Calculated properties

| Formula | Symmetry | System | Theory | Electron effective mass m* [m_0] | experiment |
|---|---|---|---|---|---|
| C18H10Cl2O2Te2 | P-1, no. 2 | - | r²SCAN+D3(BJ)-ATM | 3.08 | - |
| Ne | Im-3m, no. 229 | - | HSE06+D3 | 0.77 | Ne (solid, Fm-3m): electron mass 0.5 m_e (from Wannier series of CH3I impurity, impurity exciton spectra) |
| Li2MgC2O6 | R-3, no. 148 | - | DFT (r2SCAN) | 1.88 | - |
| K2PdS2 | Cmc21, no. 36 | - | vdW-DF-C09 | 0.79 | - |
| InSc2Al4N7 | R3m | -1% biaxial strain in the (0001) plane | DFT (r2SCAN) | 0.45 | - |
| orthorhombic ZnGeN2 | - | +2.25% uniaxial deformation along [100], cell otherwise fixed | DFT-PBEsol | 0.17 | - |
| In3Al2B3P8 | P222 | +2% biaxial strain in the (010) plane | DFT (r2SCAN) | 0.30 | - |
| Mg7S5Se2 | R-3m, no. 166 | -2.4% (0001) biaxial strain, out-of-plane dimension fixed | DFT (r2SCAN) | 0.34 | - |